Calculated properties

Ta3TeS [Cmcm]; DFT-LDA (remark: doubtful: it includes the strain energy of another functional's geometry); mixing energy relative to Ta3Te2 and Ta3S2 in the I4/mmm structure: -9.051 meV per atom
TiCu4 [I4/m], (100) surface, 11.6 Å film; HSE06 hybrid DFT; calculated E_gap: 0.0 eV
Sr10Si10O [C2/m], Ca substituting for Sr (14-fold site), 1 in 20; r2SCAN meta-GGA; unit-cell edge length a: 18.50 Å; unit cell dimension b: 12.85 Å; c lattice constant: 4.805 Å; average distance from the impurity site to the 2 nearest atoms: 2.321 Å; change in average atomic volume: -0.928 %
orthorhombic CsYLuBr7 [#38]; r2SCAN meta-GGA; electron band mass: 0.92 mₑ
monoclinic Mg2Ac4Ni2O11N [#6], dopants close together; CAM-B3LYP (remark: doubtful); calculated max. energy gap near EF: 4.569 eV
Sc4RhGa3, (110) film, about 9 Å thick, with Sn for the outermost Ga; N12; average DOS within approximately ±0.2 eV of the Fermi level: 0.870 states/eV per atom
rhombohedral Sr2Au6Zn3 [#167], neutral Zn monovacancy, calculated in a cell of 44 atoms; HSE06 hybrid DFT; average DOS within approximately ±0.4 eV of the Fermi level: 0.303 states/eV per atom
Cd2SnO4 [Pbam], Li substituting for Cd, 1 in 8; TASK; total spin moment per cell: 1 μ_B; largest atomic spin magnetic moment: 0.178 μ_B